[r2SCAN] PdRh₂Se₄ (space group C2/m): unscreened plasma frequency = 3.22 eV, √⟨v_F²⟩ = 3.82 ×10⁵ m/s, ρ0λ product = 19.7 ×10⁻¹⁶ Ω m², ωp,min = 2.67 eV, highest plasma frequency ωp in any direction = 3.59 eV, figure of merit ρλ along the optimal transport axis = 16.4 ×10⁻¹⁶ Ω m²
[r2SCAN] YScPtAg (space group P4mm): unscreened plasma frequency = 5.44 eV, √⟨v_F²⟩ = 5.50 ×10⁵ m/s, ρ0λ product = 9.66 ×10⁻¹⁶ Ω m², ωp,min = 5.08 eV, highest plasma frequency ωp in any direction = 5.62 eV, figure of merit ρλ along the optimal transport axis = 9.24 ×10⁻¹⁶ Ω m²